First-principles data

compound  case  functional  remark  core-level C 1s binding-energy shift (relative to C bonded to 3 H and In in gaseous InMe3) [eV]
Ge(100)-(2×1) with every dimer capped by one SH and one H, the SH groups aligned on one side of the row  C atom (in C2H6In; bonded to 3 H and In; one of 2 alike) of the adsorbed product of the step S-H* + InMe3 → S-InMe2* + CH4, surface coverage 0.78 nm⁻²  PBEsol ΔSCF on r2SCAN+rVV10 geometries  not checked against measurements; the product may have lower forms  -0.84